Calculated properties

compound; case; theory; remark; result
α-cristobalite SiO2(101) surface with 4.9 single silanols/nm²; etch step (*O)3SiF + H2S(g) → (*O)2SiF(SH) + *OH (H2S breaking the Si-O back bond), periodic slab with a lateral area of 1.63 nm²; RPBE//r²SCAN+rVV10; r2SCAN+rVV10 missed its lab check on barriers; "activation barrier (from the adsorbed state) 1.97 eV; transition-state energy (relative to the separated reactants) 1.79 eV; reverse barrier 0.12 eV"
otherwise H-covered Si(110); "reaction SiHCl(g) → SiHCl* (addition to dangling bonds; the Si atom bridges the two sites) at two bonded surface atoms (bare Si and bare Si), 1.25 nm² cell"; r²SCAN+rVV10; "this method missed its lab check on barriers; no saddle was found"; activation barrier (from the start of the path) 0.00 eV
clean (100) surface of TiN; "reaction BuCN → C5H8N* + H* (by C-H scission, with the H going to the surface's N; BuCN = pentanenitrile), lateral cell area: 1.16 nm²"; optB88-vdW//r²SCAN+rVV10; r2SCAN+rVV10 missed its lab check on barriers; "activation barrier (from the adsorbed state) 1.26 eV; transition-state energy (relative to the separated reactants) 0.21 eV"
H-terminated GaN(0001); reaction GaCl(g) + H* → GaHCl* (insertion in a surface bond) at a surface Ga atom, θ(H) = 3/4, in-plane cell area 1.05 nm²; HSE06-D3(BJ)//r²SCAN+rVV10; not checked against measurements; "activation barrier (from the adsorbed state) 2.00 eV; transition-state energy (relative to the separated reactants) 0.01 eV; reverse barrier 1.92 eV"
(100) germanium with a 2×1 dimer reconstruction and every dimer atom singly H-terminated; etch step (*Ge)2(*GeH)GeH + HCl(g) → (*Ge)2GeHCl + *GeH2 (HCl breaking the Ge-Ge dimer bond), periodic slab with a lateral area of 1.28 nm²; rev-vdW-DF2//r²SCAN+rVV10; "r2SCAN+rVV10 missed its lab check on barriers; a lower path may exist"; "activation barrier (from the adsorbed state) 1.23 eV; transition-state energy (relative to the separated reactants) 1.08 eV; reverse barrier 1.60 eV; overall barrier (largest rise from any state to a later one) 1.23 eV"
clean Mo(110); "reaction C5H7N2* + H2 → IMe + H* at a full inhibitor layer of 1,3-dimethylimidazol-2-ylidene (bound by IMe → C5H7N2* + ½ H2; 2.6 per nm²), lateral cell area: 1.54 nm²"; optB88-vdW//r²SCAN+rVV10; "r2SCAN+rVV10 missed its lab check on layers' densities and losses; a lower path may exist; the saddle may be that of another motion"; "activation barrier (from the adsorbed state) 0.80 eV; transition-state energy (relative to the separated reactants) 0.69 eV; largest barrier from a minimum on the path itself 1.44 eV"
a-SrTiO3; reaction Ti-O + H2O → Ti-OH + H-O of one molecule with one Ti-O bond, at the bond with the lowest-energy activated complex found; rev-vdW-DF2 on r²SCAN+rVV10 geometries; "barely checked against measurements; a learned potential made the glass; probably about 0.2 eV too low, to judge by coupled cluster on molecules; the search is unsure in glasses with a metal; the molecule may have easier ways to react; the attacked bond doesn't fully break; a higher saddle may lie on the way; includes the molecule's move from another atom, where it may react more easily"; activation barrier (from the molecule's lowest state beside the bond) 0.34 eV
hydroxylated monoclinic ZrO2(001) with 7.5 bridging OH/nm²; "reaction O-H* + O-Hf(NEtMe)3* → (O)2Hf(NEtMe)2* + HNEtMe (later ligand exchange; following O-H* + Hf(NEtMe)4 → O-Hf(NEtMe)3* + HNEtMe; the grafted Hf is bonded to two O and one OH of the surface), 1.07 nm² slab cell"; r²SCAN+rVV10; this method missed its lab check on barriers; "activation barrier 0.42 eV; reverse barrier (from the adsorbed products) 1.31 eV; overall barrier (largest rise from any state to a later one, desorption included) 1.35 eV"
H-terminated Si(001)-(2×1) except at the reaction site; reaction SiH2Cl2(g) → SiHCl2* + H* (dissociative adsorption) at the two atoms of one dimer (bare Ge and bare Ge), 2.36 nm² slab cell; RPBE//r²SCAN+rVV10; r2SCAN+rVV10 missed its lab check on barriers; "activation barrier (from the adsorbed state) 0.61 eV; transition-state energy (relative to the separated reactants) 0.73 eV; reverse barrier 1.74 eV; overall barrier (largest rise from any state to a later one) 0.73 eV"
Rh(111) with 1.0 Br per nm² on its terrace; etch step *Rh + *Br → RhBr(g) (the Rh is an adatom, and takes Br from the terrace), 0.99 nm² cell; rev-vdW-DF2//r²SCAN+rVV10; "not checked against measurements; its electronic state is in doubt; r2SCAN+rVV10's magnetism here may be an artefact"; "activation barrier (from the start of the path) 0.17 eV; reverse barrier (from the adsorbed products) 0.17 eV"
bare (111) face of CoSi2 whose outermost trilayer is Si–Co–Si; etch step CH3Cl(g) → CH3 (on 1 Si) + Cl (on 1 Si) (CH3Cl breaking its C-Cl bond), lateral cell area of 1.10 nm²; r²SCAN+rVV10; "not checked against measurements; a structure isn't fully relaxed; its electronic state is in doubt"; "activation barrier (from the adsorbed state) 0.88 eV; transition-state energy (relative to the separated reactants) 0.56 eV; reverse barrier 2.70 eV; overall barrier (largest rise from any state to a later one) 0.88 eV"
amorphous Si3N4 with 4.3×10¹⁴ cm⁻² NH2 and 4.3×10¹⁴ cm⁻² NH; reaction Ge2H6 → Ge2H5* + H* (with the H going to the surface's N, opening one of the surface's Si-N bonds), lateral cell area: 1.16 nm²; ωB97M-V//r²SCAN+rVV10; "r2SCAN+rVV10 missed its lab check on barriers; its edge-sharing tetrahedra may be unusually reactive; one patch of a glass that a learned potential made; the slab has a lower form"; "activation barrier (from the adsorbed state) 1.08 eV; transition-state energy (relative to the separated reactants) 0.51 eV"